polar o-Hf0.5Zr0.5O2 with 6.25% of the cations replaced by Ge, on a (111) polar-phase template at +1% epitaxial strain, in its own energetically favored orientation, one Hf15Zr15Ge2O64 quasirandom configuration by HSE06 on r2SCAN+rVV10 geometries (remark: not checked against measurements) -> computed band gap (counting any defect levels) 5.57 eV
decomposition of surface-bound IrF6 to surface-bound IrF5 and F on Ir(111) with 11.6 coadsorbed Al atoms per nm², cell cross-section 1.03 nm^2 by optB88-vdW//rev-vdW-DF2 (remark: the same calculation in rev-vdW-DF2 missed its lab check on clean surfaces' barriers; the surface itself rearranges; the search may have missed a lower arrangement of the layer; no saddle was found on the path; it binds differently on the clean surface; further bonds break past the saddle) -> energy of the proposed path's top less that on the clean surface, both relative to the gas -4.89 eV
Ge(111) with a single hydrogen atom chemisorbed on each first-layer germanium atom, etch step (*Ge)3GeF + H2O(g) → (*Ge)2GeF(OH) + *GeH (H2O breaking the Ge-Ge back bond), supercell cross-section 1.25 nm² by rev-vdW-DF2//r2SCAN+rVV10 (remark: not checked against measurements) -> adsorption energy before reaction (negative if bound) -0.28 eV, reaction energy (from the separated reactants to the product) 0.60 eV
α-cristobalite SiO2(101) surface with 4.9 single silanols/nm², etch step (*O)2HfF2 + H2O(g) → (*O)HfF2(OH) + *OH (H2O breaking the Hf-O back bond; once the site has reacted with 1 HF; Hf in place of the reacting Si atom; the site also has a dative bond to *OH), supercell cross-section 1.63 nm² by HSE06-D3(BJ)//r2SCAN+rVV10 (remark: r2SCAN+rVV10 missed its lab check on barriers) -> activation barrier (from the adsorbed state) 0.98 eV, transition-state energy (relative to the separated reactants) 0.08 eV, reverse barrier (from an intermediate) 0.04 eV